First-principles data

* amorphous oxide with a metal composition of In:Ga:Zn = 1:3:2, O atom (bonded to 3 Ga; to 3 Ga and 1 Zn without the defect; 2.71 Å from the defect) at an O vacancy holding one H (charge -1; as H on metal; the missing O was bonded to 3 Ga and 1 Zn; nearest metals Ga at 2.0 Å, Ga at 2.2 Å, Ga at 2.4 Å, Zn at 2.4 Å and Ga at 3.0 Å): r2SCAN meta-GGA (remark: not checked against measurements; a learned potential made the glass; it may ionize in a larger cell; metals trap two of the electrons, and in HSE06 such forms are almost never as stable as charge +1; includes a lasting rearrangement of the glass; without the cell's charged background, about 0.2 eV higher per unit of positive charge; with the core hole its sign may differ) initial-state contribution to the O 1s binding energy shift from the average over O atoms in the defect-free film -0.26 eV, initial-state contribution to the O 1s binding energy shift, referenced to the same atom with no defect present -0.20 eV
* HCOO/Ru(0001) with 1.9 EtCp nm⁻² preadsorbed, supercell area of 1.59 nm²: r2SCAN+rVV10//rev-vdW-DF2 (remark: the same calculation in rev-vdW-DF2 missed its lab check on clean surfaces; the clean surface's cell may differ in width) change in adsorption energy relative to the clean surface (positive = weaker binding) -0.19 eV
* reaction of adsorbed H2O with adsorbed I to form adsorbed HI and adsorbed OH on the Si-terminated (10-12) facet of NbSi2: harmonic transition-state theory on rev-vdW-DF2 (remark: this method missed its lab check on barriers) log10 of the forward rate constant in s⁻¹ at 200 °C, per site at unit coverages 5.5, log10 of the forward rate constant in s⁻¹ at 300 °C, per site at unit coverages 6.6, log10 of the forward rate constant in s⁻¹ at 400 °C, per site at unit coverages 7.3, log₁₀(k_−1/s⁻¹), reverse step, per site with θ = 1 for each reacting adsorbate, T = 300 °C 11.0
* MoO2F2* + Si(CH3)3* → MoO2F* + SiF(CH3)3* on Mo(110): harmonic transition-state theory on optB88-vdW//rev-vdW-DF2 (remark: the same calculation in rev-vdW-DF2 missed its lab check on barriers; only an estimate, as no saddle converged; further bonds break past the saddle) log₁₀(k_−1/s⁻¹), reverse step, per site with θ = 1 for each reacting adsorbate, T = 300 °C -0.2
* ZrO2:(Nb,N) in the polar Pca2₁ phase, 12.5% cation-site Nb and 6.25% anion-site N, σ = 0, Zr28Nb4O60N4 SQS (one configuration), homogeneous P reversal through P4_2/nmc: HSE06 on r2SCAN+rVV10 geometries (remark: not checked against measurements; the tetragonal structure is distorted) polarization switching barrier 37.1 meV per formula unit
* Si impurity in the coherent twin boundary (Σ3 [1-10](111) symmetric tilt) of FCC Rh, sitting substitutionally on Rh positions, solute excess counted as 3.2 solute atoms per nm²: LAK + Landauer transport (remark: the same calculation in r2SCAN missed its lab check on pure metals' clean boundaries; may not be converged) added area-specific resistance vs. the undoped boundary 0.237 fΩ m², RA product 0.304 fΩ m², mean electron reflection probability 40.5 %, areal Landauer conductance 1.330 ×10¹⁵ S/m²
* α-cristobalite SiO2(101) surface with a single-silanol density of 4.9 nm⁻², reaction O-SiMe2(NMe2)* + H → O-SiMe(NMe2)(CH2)* + H2 (hydrogen abstraction by a radical; following O-H* + SiMe2(NMe2)2 → O-SiMe2(NMe2)* + HNMe2; the grafted Si is bonded to one O of the surface), 1.63 nm² supercell: transition-state theory on r2SCAN+rVV10 (remark: not checked against measurements) base-10 logarithm of the per-site rate (s⁻¹, per free site) of barrier crossing from the gas at 1 Torr and 100 °C 3.7, base-10 logarithm of the per-site rate (s⁻¹, per free site) of barrier crossing from the gas at 1 Torr and 200 °C 4.0, base-10 logarithm of the per-site rate (s⁻¹, per free site) of barrier crossing from the gas at 1 Torr and 300 °C 4.3, base-10 logarithm of the per-site rate (s⁻¹, per free site) of barrier crossing from the gas at 1 Torr and 400 °C 4.5
* gas-phase reaction YCp3(NMe3) → YCp3 + NMe3: a collision-limit estimate on r2SCAN-D4//PBE0-D3(BJ) (remark: not checked against measurements) log10 of an upper bound on the high-pressure rate constant in s⁻¹ at 200 °C 12.8
* Pt (111), bare, Mo(C6H6)2 adsorbed, surface cell area 1.07 nm²: r2SCAN+rVV10 (remark: crowded by its periodic images; its electronic state is in doubt; the adsorbed molecule has a nearly broken bond) closest approach of the molecule's Mo to any surface Pt atom 2.34 Å, closest approach of the molecule's C to any surface Pt atom 2.11 Å, maximum adsorption-induced Mo–C bond stretching in the molecule 87 %, net Bader charge of the adsorbed molecule 0.69 e
* chlorine incorporated in place of oxygen in an amorphous oxide of In, Ga and Zn in the atomic ratio 5:1:6, site mean, EF set to the CBM, μ values = ½E(Cl2) and ½E(O2): HSE06 (relaxed in HSE06) (remark: a learned potential made the glass; not checked against measurements; some sites trap no further electrons) E_form, charge state +1 1.38 eV
* the gas-phase dissociative electron attachment e⁻ + InH3(NH3) → InH2(NH3) + H⁻: CCSD(T)//ωB97X-D3(BJ) (remark: not checked against measurements) thermochemical onset at 0 K 2.46 eV
* fourth intermediate in the aqueous cleavage of the Si-N bond of Si(OSiH3)(NH2)2-NHSiH3 (a cluster model of silicon oxynitride) by HF, 3 further explicit waters, etchant at 1 mol/L, associative path; at this point: adduct: B3LYP-D4/C-PCM r(Si–N_leaving) 1.994 Å, Si–F bond distance (new bond) 1.745 Å, angle θ between the newly formed bond and the bond to the leaving group (LG) 87 degrees
* intermediate of the gas-phase silylation Rh(C2H4)2(acac) + Si2H6 → Rh(C2H4)2(SiH3) + SiH3OC(CH3)(CHC(CH3)(O)), singlet, whose only reacting bonds are the old Rh-O and the new Rh-Si; acac: acetylacetonate: ωB97X-D3(BJ) S_rel (298 K, 1 bar, separated reactants as zero) -161.4 J/(mol K), rhodium–silicon interatomic distance for the additional bond joining the reactants 2.33 Å, Mayer bond order of the extra rhodium–silicon bond connecting the two reactant fragments 0.84, q_Hirshfeld (first reactant fragment) 0.23 e
* amorphous InGaZnO4 cooled from the melt at 270 K/ps, O atom (bonded to 2 In and 2 Zn; to 3 In and 1 Zn without the defect; 1.69 Å from the defect) at an O vacancy (charge +2; the missing O was bonded to 2 In and 2 Zn; nearest metals Zn at 1.6 Å, Zn at 1.9 Å, In at 2.5 Å, In at 2.6 Å and Ga at 3.0 Å): HSE06 on r2SCAN geometries (remark: such values missed their lab check; a learned potential made the glass; includes a lasting rearrangement of the glass) ¹⁷O quadrupole coupling constant (C_Q) -3.01 MHz
* KSn2 (P63/mmc), r2SCAN structure: r2SCAN+SOC + Boltzmann transport with a constant mean free path (remark: the same calculation in r2SCAN missed its lab check) ordinary low-field Hall coefficient RH for B ∥ a at 295 K (negative for electrons) -0.173 ×10⁻¹⁰ m³/C, low-field ordinary Hall coefficient RH at 295 K for B ∥ c -4.11 ×10⁻¹⁰ m³/C, 295 K ordinary Hall coeff. (low field, avg. over directions, − for electrons, + for holes) -1.48 ×10⁻¹⁰ m³/C
* β-Si3N4, Pt substitutional on Si, total spin moment of 0 μB in the 0 charge state and 1 μB in the -1 charge state: r2SCAN + one-dimensional multiphonon theory with HSE06 coupling (remark: a lower electronic state was found; other routes probably dominate; depends on where the coupling is taken; such values missed their lab check badly, and real capture can be far faster) direct multiphonon hole capture cross-section at room temperature, charge state -1 3.3e-15 cm²
* RbAu3Ga2 (Pnma), structure optimized with r2SCAN, axes chosen so that a > c > b: r2SCAN+SOC + Boltzmann transport with a constant mean free path (remark: not checked against measurements) three-axis average of the transverse orbital MR at a field-mean free path product of 100 T nm 2.8 %, three-axis average of the transverse orbital MR at a field-mean free path product of 1000 T nm 72 %, three-axis-averaged longitudinal orbital magnetoresistance at Bλ = 100 T·nm 1.4 %, three-axis-averaged longitudinal orbital magnetoresistance at Bλ = 1000 T·nm 19 %
* surface reaction CH3NH2_ads → CH3NH_ads + H_ads on CoSi(100), Co/Si termination: harmonic transition-state theory on RPBE//rev-vdW-DF2 lg(k_fwd/s⁻¹) at 200 °C 0.4, lg(k_fwd/s⁻¹) at 300 °C 2.5, lg(k_fwd/s⁻¹) at 400 °C 4.1, log₁₀(k_−1/s⁻¹), reverse step, per site with θ = 1 for each reacting adsorbate, T = 300 °C 3.4, base-10 logarithm of the reactive sticking coefficient at 300 °C -7.8
* HCO* dissociation to CH* + O* at the (0001) surface of cobalt: optB88-vdW//rev-vdW-DF2 (remark: not checked against measurements) reaction energy with each species adsorbed separately -0.83 eV
* layered hexagonal (held flat) ZnO with Mg on 8.33% of the cation sites, stress-free, one quasi-random Zn44Mg4O48 cell: r2SCAN+rVV10 (remark: not checked against measurements) unit-cell edge length a 3.419 Å, cell parameter c 4.419 Å
* ScRu3C (Pm-3m): TASK (remark: not checked against measurements) ballistic conductance per unit area across the (001) plane 0.648 ×10¹⁵ S/m², ballistic conductance per unit area across the (110) plane 0.585 ×10¹⁵ S/m², ballistic conductance per unit area across the (111) plane 0.592 ×10¹⁵ S/m², orientation-averaged ballistic conductance per unit area 0.606 ×10¹⁵ S/m²
* AlCl(OSiH3)⁻ + Cl dissociation channel of electron attachment to an isolated AlCl2(OSiH3) molecule: PBE0-D3(BJ)//ωB97X-D3(BJ) (remark: not checked against measurements) thermochemical onset at 0 K 2.83 eV
* amorphous SiBCN containing 8 atomic percent hydrogen (modeled as Si28B24N54C8H10), one Ne atom, min.-energy site, 1 cell, d(center–nearest atom) = 3.16 Å in pristine glass, min. contact d(Ne···H) = 3.17 Å: r2SCAN+rVV10 (remark: not checked against measurements; the glass is a bond-switching model) solution energy (relative to the free gas, negative if bound) -0.19 eV, ZPE term in the dissolution energy 0.01 eV
* reaction cyclo[CCHCHCHCHCH]* → cyclo[CCCHCHCHCH]* + H* on Mo/Si-terminated tetragonal MoSi2(110): rev-vdW-DF2 stretched C-H bond length in the TS geometry (bond breaking) 1.66 Å, transition-state imaginary-mode wavenumber with immobile slab atoms, sign dropped 795 cm-1, q_Bader(ads) at the TS -1.51 e, zero-point energy correction to the forward activation energy -0.11 eV